Computed values

compound & case & method & remark & E_seg, energy with the dopant at the segregated site minus that with it at the film center [eV per Mg] \\
\hline
a free-standing (100) film of 6 cation layers cut from β (C2/m) Ga2O3 & indexed on a 12.2 × 3.0 × 5.8 Å cell, 2×1 cell, bare, doped with 1 Mg for Ga and 1 interstitial H per 35 Å² cell, dopants in the second cation layer & r2SCAN on r2SCAN+rVV10 geometries & the same calculation in r2SCAN+rVV10 missed its lab check & -0.025 \\